Crystal  Symmetry  System  Method  Remark  Result
La2MoSTe4  Pm  -  PBEsol+DMFT  -  calculated energy gap 0.0 eV
(11-20) Hf4AuSnN2 surface  P-6m2  film 8.1 angstroms in thickness  PBEsol  -  DOS near EF (about ±0.2 eV) 0.493 states/eV per atom
(010) IrRh surface  Pmmn  film 11.4 angstroms in thickness  PBEsol  -  workfunction 5.5 eV
(11-20) MgZn3Te4 surface  P3m1  film 10.8 angstroms in thickness  r²SCAN  -  surface formation energy 0.3 J m⁻²
Pt3S2Se2Te2  Cm  V_{Se}⁰ (site 2 of 2), periodic cell with 36 atoms  r2SCAN+D3(BJ)  -  mean outward relaxation of the nearest neighbours around the defect 0.003 angstrom; displacement d_max of the most displaced host atom 0.073 angstrom
(100) SrPtGa3 surface  Cmcm  film 6.3 angstroms in thickness  HSEsol  -  DOS near EF (about ±0.2 eV) 0.383 states/eV per atom
Ag4Cu3  I4mm  O_{i}⁰, 35-atom host supercell, Ag-rich regime  SevenNet-l3i5 (machine-learned potential)  -  formation enthalpy -0.3 eV
MoCu  P4/mmm  W_{Mo}, 1 of 16 replaced  r²SCAN  -  lattice parameter a 2.563 angstrom; c lattice constant 4.129 angstrom; mean distance between the dopant and its 12 nearest neighbours 2.685 angstrom; ΔV/V (per-atom volumes) 0.097 %
TaMo2CrN2  P4mm  -  HSE06  doubtful  maximum atom-resolved spin moment 2.748 μ_B
Si2GeC2  Cm  -  r²SCAN  -  average volume per atom 12 Å^3/atom
Mg4Au3Ga  P4/mmm  -  r²SCAN  -  average volume per atom 18 Å^3/atom
RhPt3Al4  R3  Pd_{Pt}, 1 of 12 replaced  r2SCAN+SOC  doubtful: it includes the strain energy of another functional's geometry  energy of substitution 0.2 eV
Y6Ir3CoNi2Zn3  Imm2  -  PET-OMat-S (machine-learned potential)  -  average volume per atom 19 Å^3/atom
BaCaSi  Pnma  -  r²SCAN  -  average volume per atom 33 Å^3/atom
Mg2B  C2/m  -  r2SCAN-L  -  DOS near EF (about ±0.4 eV) 0.304 states/eV per atom
A15 Nb3In  -  Al_{In}, 1 of 8 replaced  HSE06  -  energy of substitution -0.8 eV
VSnS4  Imma  Sn_{V}⁰, periodic cell with 36 atoms  HSE06  -  total magnetization of the cell 5.024 μ_B; maximum atom-resolved spin moment 1.763 μ_B
BaYb2NiO5  -  slab model of the (100) surface, thickness ≈ 7 Å, Pt substituted for the outermost Ni  PBEsol  -  average nearest-neighbor distance 2.133 angstrom; geometric thickness (center to center of the outermost atoms) 6.266 angstrom; nearest-neighbour distance from a substitution site to the rest of the slab 2.050 angstrom
PdAl2  Fm-3m  -  r2SCAN+rVV10  -  DOS near EF (about ±0.4 eV) 0.377 states/eV per atom
(100) Ga3Al2P5 surface  Imm2  film 7.7 angstroms in thickness  LDA  -  ionization potential (IP) 5.7 eV
Ti2NbB4  Immm  -  PBEsol  without LO-TO splitting  highest Γ-point phonon frequency 797 cm⁻¹
tetragonal H4NBr  -  free-standing 2D crystal, 1L  HSE06+D3  -  me* 0.55 mₑ
La3Rh2Pt7  C2/m  -  r2SCAN+rVV10  -  DOS near EF (about ±0.4 eV) 0.685 states/eV per atom
RbKS  Pnma  -  rVV10  doubtful: it includes the strain energy of another functional's geometry  ΔEf -1.2 eV atom⁻¹